Computed values

Within PET-OMat-S (machine-learned potential), KLiPdCl6 (space group No. 149) (-2.4% isotropic strain within the (11-20) plane) is found to have a volume per atom of 27.1 Å³ per atom.

Within GGA-PBEsol, Mg2Hg4Se5S (space group No. 8) is found to have a volume per atom of 27.2 Å³ per atom.

BeHg3Te4 (space group P-43m) was studied in AM05, where its volume per atom equals 31.3 Å³ per atom.

Within SOGGA, Tl2ZrF6 (space group No. 164) (external pressure of 5 GPa) is found to have a volume per atom of 15.1 Å³ per atom.